DFT results

Q: What does PBEsol give for PbSi2CGe2 (Imm2)?
A: The volume is 21.0 Å³ per atom.